## inverse spinel Mg₂SnO₄ (#74)
r2SCAN+rVV10 results
magnetization M: 0.00 μB per atom

## monoclinic TmMoO₄Cl (#12)
r2SCAN results
remark: 4f moments left out
magnetization M: 0.00 μB per atom

## monoclinic Ca₃WO₆ (#14)
r2SCAN results
magnetization M: 0.00 μB per atom

## monoclinic Ba₂HgI₆ (#14)
r2SCAN+rVV10 results
magnetization M: 0.00 μB per atom

## cubic MoAl₁₂ (#204)
PBEsol results
magnetization M: 0.00 μB per atom

## tetragonal Ag₃GeS₄ (#121)
r2SCAN results
magnetization M: 0.00 μB per atom

## cubic InNb₃N₄ (#221)
PBEsol results
magnetization M: 0.00 μB per atom

## AgHgAsO4 (Cmcm)
r2SCAN results
magnetization M: 0.00 μB per atom

## triclinic Zr₆RuO (#2)
r2SCAN results
magnetization M: 0.00 μB per atom

## orthorhombic Cs₂MgH₄ (#62)
r2SCAN+rVV10 results
magnetization M: 0.00 μB per atom

## HgZnSn2Sb4 (I-4)
r2SCAN+rVV10 results
magnetization M: 0.00 μB per atom

## cubic AcGaO₃ (#221)
HSE06 results
magnetization M: 0.00 μB per atom